Simulation summary

ReLi2Br6 (R-3, no. 148) by DFT (PBEsol) (remark: not the ground state; doubtful) → m_e* 1.55 m_0